Simulation summary

- CsTi$_{2}$Br$_{7}$ (P2$_{1}$/m): r2SCAN+U+rVV10 formation energy -1.60 eV/atom